Simulation summary

Compound; Symmetry; System; Method; Result
Li-Mg-Ga compound LiMgGa2; #123; -; phonons alone in PBEsol, at 300 K; electron mean free path at 300 K 12.1 nm
calcium magnesium gallium nitride CaMg2GaN3; #160; -; DFT (r2SCAN); mean atomic volume 12.8 Å³/atom
ZrOSe; #198; -; r²SCAN+rVV10; E_form -2.67 eV/atom
Y2SnTe5Se2; Cmcm; -; r²SCAN+rVV10; mean atomic volume 28.4 Å³/atom
Zr2P3S; P4/nmm; -; r²SCAN+rVV10; "ρ 5.06 g cm⁻³; ΔE vs. competing phases 38 meV atom⁻¹; energy of cohesion 5.55 eV/atom; Fermi-level density of states 0.26 per eV per atom"
titanium ruthenium germanide TiRuGe; #46; -; DFT (r2SCAN); "flat-surface solar absorptance 44 %; Q_LSP (−ε′/ε″) at 633 nm 0.00; reflectance at 633 nm 57 %; T_vis (daylight, 10 nm thick film) 15 %; difference in reflectivity between polarization directions at a wavelength of 633 nm 5 points; ratio of the second-largest to the largest principal plasma energy 0.53"
lithium lanthanum fluoride LiLaF4; #88; -; DFT (r2SCAN); total magnetic moment per atom 0.00 Bohr magnetons per atom
vanadium rhenium oxide VReO6; #5; -; DFT (r2SCAN); mean atomic volume 12.7 Å³/atom
Li2ZnGeS4; #31; -; hybrid DFT (HSE06); total magnetic moment per atom 0.00 Bohr magnetons per atom
sodium magnesium hydride Na2MgH4; #227; temperature: 600, bands: hse06, doping: 21; Boltzmann transport with scattering in proportion to the density of states (r²SCAN's bands fitted to HSE06's, with spin-orbit coupling); "thermoelectric power for 10²¹ electrons/cm³ at 600 K assuming a relaxation time inversely proportional to the density of states -20 μV/K; thermoelectric power for 10²¹ holes/cm³ at 600 K assuming a relaxation time inversely proportional to the density of states 182 μV/K"
double perovskite Ba2MgWO6; #225; -; DFT (r2SCAN); conduction-band effective mass 1.19 m_e
thallium indium bromide TlIn3Br4; #59; -; DFT (r2SCAN); "hole effective mass in the heaviest direction 17.87 m_e; energy separation between the highest and second-highest valence bands at the VBM k-point 0.05 eV; minimum CB to CB+1 separation ΔE_min around the CBM 0.17 eV; smallest separation ΔE_min to the next band for near-edge hole states 0.00 eV; absolute CBM offset between spin channels 0.00 eV; splitting between the spin-up and spin-down valence band maxima 0.00 eV"